DFT results

The vacancy–hydrogen complex (V_Cd–Hᵢ) in zinc blende cadmium(II) telluride [F-43m] (charge -1, atom: Te with 1 H at 1.67 Å and 3 Cd at 2.91 Å, 1.7 Å from the defect) was studied in r²SCAN, where its ground-state partial charge on tellurium from Bader analysis equals -0.13 e and its Bader charge difference Δq of Te (defective minus pristine crystal) equals 0.47 e.